Sc2Ga3N5 [Imm2] by GGA-PBEsol => ΔE_f -0.98 eV per atom
Ba2ScSbO6 [Fm-3m] by HSE => ΔE_f -2.77 eV per atom
trigonal LaYCu₂Ga₂ [P3̄m1, trigonal] by r²SCAN => ΔE_f -0.54 eV per atom
SrAu2GaSn [Imm2] by GGA-PBEsol => ΔE_f -0.56 eV per atom